Within WC, a (110)-oriented tetragonal tin monophosphide surface (d_slab = 10.8 Å) (remark: doubtful) is found to have a mean density of states in a window of roughly ±0.2 eV centred on E_F of 0.491 states/eV per atom.

a (110)-oriented rock-salt lead monoselenide surface (d_slab = 8.8 Å) was studied in rVV10 (remark: doubtful: it includes the strain energy of another functional's geometry), where its surface energy per unit area equals 0.51 J/m2.

Zn2Sn2AsP3 (C2) was studied in r2SCAN, where its ΔH_f equals -0.27 eV/atom.

A neutral nitrogen interstitial defect in ordered W0.5Mo0.5 (Cmme, No. 67) (biaxial ε_∥ = -1.6% in (001) ({110} in cubic indices), 36 atoms/cell) was studied in PBEsol, where its maximum atomic displacement in the host lattice equals 0.364 Å.